Calculated properties

AlGeTe (R-3m), evaluated at temperature T = 600 K | r2SCAN+rVV10 | phononic part of the thermal conductivity for heat flow along the crystallographic a axis 12 W/m·K | LTC along the b-axis 12 W/m·K | lattice thermal conductivity along the c axis 0.89 W/m·K
Ni<sub>2</sub>ScAsO<sub>6</sub> (R3) | r2SCAN+U (remark: without LO-TO splitting) | highest Γ-point phonon frequency 729 cm⁻¹